Calculated properties

HSE06 hybrid DFT gives Fe2As2TeSe (P-1) an enthalpy of mixing ΔH_mix from the P21/c end members FeAsTe and FeAsSe of 21.40 meV atom⁻¹.